DFT results

rhombohedral Sr3Pt7Al2 [R-3m, rhombohedral] by DFT-r2SCAN → formation energy per atom -1.0 eV/atom
orthorhombic La3RuAu2 [Cmmm, orthorhombic] by DFT-r2SCAN → DOS at the Fermi level 0.66 per eV per atom
Ta4IrC2 [Cmcm], 193Ir Mössbauer spectrum by DFT-r2SCAN → δ(Ir) relative to metallic Ir 1.90 mm/s
hexagonal HfPdIn [P-62c, hexagonal] by DFT-r2SCAN → wavelength at the reflectance minimum 630 nm, reflectivity at the bottom of the spectral dip 53 %
rhombohedral Zr2CSe [R3m, rhombohedral] by DFT-r2SCAN → Drude plasma energy ħΩ_p 1.73 eV, Fermi-surface rms average of vF 4.07 ×10⁵ m/s, ρ0λ product 69.7 ×10⁻¹⁶ Ω m², ħω_p,min 1.37 eV, maximum plasma frequency 1.89 eV, product of resistivity and electron mean free path along the most favourable axis 60.3 ×10⁻¹⁶ Ω m²
monoclinic AgAlP2Se6 [C2, monoclinic] by r²SCAN+rVV10 → electric field gradient Vzz at Ag -1.77 ×10²¹ V/m², (Vxx − Vyy)/Vzz at the Ag site 0.31, electric field gradient Vzz at Al -0.56 ×10²¹ V/m², (Vxx − Vyy)/Vzz at the Al site 0.20, modulus of the aluminum nuclear quadrupole coupling e²Qq/h 1.98 MHz, highest nuclear quadrupole resonance frequency of aluminum 0.589 MHz
C25H28O4 [P1] by r²SCAN+rVV10 → hole effective mass at 7° from [1−11] 15 m₀, effective mass of holes at 19° to the a-axis 17 m₀
monoclinic GeIrSe [P21/c, monoclinic] by r²SCAN shifted to the HSE06 gap → nc(589 nm) 4.39, refractive index at 589 nm normal to the bc plane 4.98, refractive index along the b axis at 589 nm 5.10
monoclinic Ni4Rh3Ir [C2/m, monoclinic] by DFT-r2SCAN → stiffness coefficient c46 10.5 GPa
orthorhombic MgRuAl4 [Pmma, orthorhombic] by DFT-r2SCAN → Drude plasma energy ħΩ_p 3.84 eV, Fermi-surface rms average of vF 5.98 ×10⁵ m/s, ρ0λ product 21.9 ×10⁻¹⁶ Ω m², ħω_p,min 3.66 eV, maximum plasma frequency 4.09 eV, product of resistivity and electron mean free path along the most favourable axis 19.8 ×10⁻¹⁶ Ω m²
tetragonal V7Co [I4/mmm, tetragonal] by DFT-r2SCAN → avg. spin mag. moment per Co integration sphere 1.03 μ_B
orthorhombic Ti2NbMo3 [Imma, orthorhombic] by DFT-r2SCAN → ε″ (interband, 3 eV) 19, ε″ (interband, 5 eV) 15